Computed values

According to PBE0-D3(BJ), the gas-phase reaction Cu(nacnac)(PF3) → Cu(nacnac) + PF3 (nacnac: N,N'-dimethyl-2,4-pentanediiminato) has a Cu-L bond length in the reactant (L = leaving ligand, bound through P) of 2.062 Å, a total Wiberg-Mayer bond index to the leaving ligand of 0.64, a relaxed force constant of the bond that breaks of 200 N/m, a QTAIM charge of the leaving ligand in the reactant of -0.02 e and an electronic bond dissociation energy without fragment relaxation of 160 kJ/mol.